Li3ScCl6 in C2 by r2SCAN+rVV10 -> E_form -2.28 eV/atom
SrSeO4 in I4_1/a by PBE -> E_form -1.67 eV/atom [measured: SrSeO4 (P21/c): formation enthalpy = -1143 kJ/mol (298 K)]
Ca2ScAlO5 in Ima2 by r2SCAN -> E_form -3.41 eV/atom
Lu2ScGe2 in P4/mbm by r2SCAN -> E_form -0.86 eV/atom
NaOH in P2_12_12_1 by PBE -> E_form -1.32 eV/atom [measured: NaOH (rhombic, Cmcm): formation enthalpy = -425 kJ/mol (298 K)]
YbNi2B2C in I4/mmm by r2SCAN -> E_form -0.51 eV/atom
SrGaSnH in P3m1 by r2SCAN -> E_form -0.56 eV/atom
RbCuCoF7 in P-1 by r2SCAN+U -> E_form -2.19 eV/atom
AlB2-type LuB2 in P6/mmm by r2SCAN -> E_form -0.77 eV/atom
Al2Cr2S5 in R-3m by r2SCAN -> E_form -1.07 eV/atom
LaIrPtSi in Cmcm by r2SCAN -> E_form -1.28 eV/atom
HfPtAl in P6_3/mmc by r2SCAN -> E_form -1.00 eV/atom